Calculated properties

We ran RPBE on a single Mo adatom on Co(0001) with Sn in a quarter of its top layer (remark: the added element's arrangement is assumed) and found that its shortest adatom–Co bond length at the saddle point of the hop with the lowest activation energy is 2.12 Å, its height above the topmost atom of the clean surface at the saddle point of the lowest-barrier hop is 0.91 Å, its Bader charge at the transition state of the lowest-barrier hop is 0.29 e and its absolute Hirshfeld spin moment of the adatom at the saddle point of the easiest hop is 1.23 μB.